DFT results

We ran r2SCAN+rVV10 on bis(tert-butylimido)bis(dimethylamido)molybdenum adsorbed on a full inhibitor layer of acetic acid (bound by AcOH + OH* → C2H3O2* + H2O; 3.4 per nm²), less one molecule per cell, on OH-terminated amorphous SiO$_2$ (4.1 OH nm⁻²) (1.45 nm² cell) (remark: one patch of a glass that a learned potential made; the slab has a lower form) and found that its shortest adsorbate–surface H–Si distance (H of the adsorbate, Si of the surface) is 3.05 Å, its z(Mo, precursor) − z(top heavy atom, undisturbed layer) is 0.0 Å and its net molecular charge in the adsorbed state (Bader partitioning) is 0.04 e.